DFT results

Compound  Symmetry  System  Method  Result  expt.
orthorhombic Ba2WO5  Pnma  temperature: 300  Boltzmann equation in PET-MAD, on a structure that the potential relaxed and DFT didn't  relative coherence contribution to the lattice thermal conductivity at 300 K (BTE, machine-learned potential) 23.96 %; relative weight of the four-phonon channel in the scattering of phonons that carry heat, from MLIP-based Boltzmann transport at 300 K 6.4 %; phonon mean free path at 50% cumulative lattice thermal conductivity at 300 K (BTE, machine-learning potential) 6.2 nm; lattice thermal conductivity κa at 300 K (Boltzmann transport, ML potential) 1.39 W/mK; b-axis lattice thermal conductivity at 300 K (machine-learned interatomic potential, phonon BTE) 2.42 W/mK; c-axis κ_lat at 300 K from Boltzmann transport with a machine-learned force field 1.31 W/mK  -
tetragonal Cu2AuGa8  P4/mmm  -  DFT (r2SCAN)  bulk modulus K 83 GPa  -
SrNi2Si  R-3m  -  DFT (r2SCAN)  volumetric mass density 5.29 g cm⁻³; energy above the convex hull of competing phases 12 meV atom⁻¹; crystal binding energy relative to isolated atoms 4.44 eV per atom; N(EF) 0.55 per eV per atom  -
KBaBiUO7  Ama2  -  hybrid DFT (HSE06)  total magnetic moment per atom 0.00 μB per atom  -
orthorhombic Zr3WN6  Cmc2_1  (110) slab  DFT (r2SCAN)  valence band maximum below the vacuum level 5.43 eV  -
hexagonal ordered W0.5Mo0.5S2  P-6m2  -  HSE06 with spin-orbit coupling where it matters, at 300 K  HSE06 hole DOS mass 0.67 mₑ  -
Th(TeO3)2  P21/c  -  G0W0 with spin-orbit coupling  computed band gap 5.17 eV  -
monoclinic CuAgAsP3  P2_1  -  r2SCAN+rVV10  ΔEf -0.04 eV per atom  -
KTl15Bi4  P4/mmm  -  r2SCAN+rVV10  G-modulus 9 GPa; Young modulus 26 GPa  -
monoclinic WO3  P2_1/c  -  DFT (r2SCAN)  low-frequency dielectric constant 35.6  WO3 (monoclinic, P21/c): static permittivity = 1000 (298 K, approximate value)
tetragonal ZrSn2O6  P4_2/mnm  temperature: 300  DFT (r2SCAN)  highest principal lattice thermal conductivity (LTC) at 300 K from an r2SCAN phonon BTE calculation 29.55 W/mK; κL (avg., isotopically pure, 300 K, r2SCAN-BTE) 25.96 W/mK; Γ_4ph/Γ_total of heat-carrying phonons at 300 K (r2SCAN, BTE) 3.8 %; MFP below which phonons contribute 50% of κ_lat at 300 K (r²SCAN, BTE) 79.5 nm; κL along a at 300 K (BTE, r2SCAN) 22.71 W/mK; BTE-calculated b-direction phonon thermal conductivity κph at 300 K in r2SCAN 22.71 W/mK  -
rhombohedral CaCu2SnGeTe4  R3m  -  r2SCAN+rVV10  V/N 26.2 Å³ per atom  -
Ga2SnGe5  P-42m  -  DFT (r2SCAN)  V/N 24.4 Å³ per atom  -
rhombohedral Ba3Gd4O9  R32  -  DFT (r2SCAN)  V/N 17.7 Å³ per atom  -
MnP-type PtGe  Pnma  -  DFT (r2SCAN)  ratio of the two largest principal plasma energies (smaller/larger) 0.88; flat-surface absorptance averaged over the solar spectrum 46 %; T_vis (daylight, 10 nm thick film) 21 %; plasmonic quality factor −ε1/ε2 at 633 nm 0.00; R(633 nm) 48 %; reflectance difference between polarizations at 633 nm 5 points  -
tetragonal Cs2PtTe4Se12  P-4b2  -  hybrid DFT (HSE06)  computed lowest direct bandgap 1.16 eV  -